Simulation summary

rhombohedral In4PAsSb2 in R3m
functional: PET-MAD-S 1.6 (machine-learned potential)
arithmetic mean of the Voigt and Reuss shear moduli: 22.36 GPa
Young's modulus E in the Hill approximation: 58.37 GPa
elastic stiffness c11: 82.79 GPa
elastic stiffness c12: 33.75 GPa
elastic stiffness c13: 30.71 GPa
elastic stiffness c33: 94.56 GPa

trigonal Hf2ZrS3Se3 in P3m1, -1.5% equibiaxial strain in (0001)
functional: r2SCAN+D3(BJ)
calculated E_gap: 0.28 eV

ScSb3SeTe5 in Pm
functional: vdW-DF-C09
hole effective mass (harmonic mean over directions): 0.134 mₑ

hexagonal MnPtGa, ferromagnetic
functional: LDA
N(E) within ~0.4 eV of E_F: 0.595 states/eV per atom
spin polarisation of the electronic states near the Fermi level: -30.84 %
maximum site-projected spin moment: 3.461 μ_B

BaPbZr2O6 in Pmm2, +1.5% uniaxial strain along [001]
functional: HSE06@PBE
calculated minimum direct energy gap: 5.022 eV

monoclinic BaGa2O4 in Cc
functional: GGA-PBE
remark: doubtful: it includes the strain energy of another functional's geometry
formation enthalpy: -2.17 eV atom⁻¹

rhombohedral LuSnPBr in R3m
functional: GGA-PBE
N(E) within ~0.2 eV of E_F: 0.579 states/eV per atom
mean Fermi velocity ⟨v_F⟩: 2.490 10⁵ m/s

Hf2InC MAX phase
functional: GGA-PBEsol
N(E) within ~0.2 eV of E_F: 0.244 states/eV per atom

Pb2HgB2O6 in R-3m
functional: GGA-PBEsol
remark: doubtful: it includes the strain energy of another functional's geometry
formation enthalpy: -1.54 eV atom⁻¹

hexagonal Y2MnCoO6 in P-6m2, +2% equibiaxial strain in (11-20)
functional: HSE
remark: not the ground state
calculated E_gap: 0.00 eV

monoclinic TiSi2O6 in C2, -1% equibiaxial strain in (100)
functional: rigid-ion Morse (force field)
volume: 14.1 Å³/atom

trigonal GeSiCSn in P3m1
functional: GGA-PBEsol
unit cell dimension a: 3.680 angstrom
unit-cell parameter c: 18.67 angstrom
crystal density: 5.264 g/cc
mean NN distance: 2.126 angstrom

orthorhombic HfGeO4 in Pmmm, under an applied pressure of 5 GPa
functional: rSCAN
hole effective mass (harmonic mean over directions): 1.935 mₑ

WMo6C7 in P-6m2, -1.6% biaxial strain in the (11-20) plane
functional: r²SCAN
ε_zz (z normal to the (11-20) plane): 1.043 %

cubic BaCaFeNbO6 in F-43m, using the SrCaFeNbO6 cell parameters
functional: LAK
calculated E_gap: 1.25 eV

monoclinic ScInAlN3 in Cm, -2.4% equibiaxial strain in (001)
functional: GGA-PBEsol
volume: 10.6 Å³/atom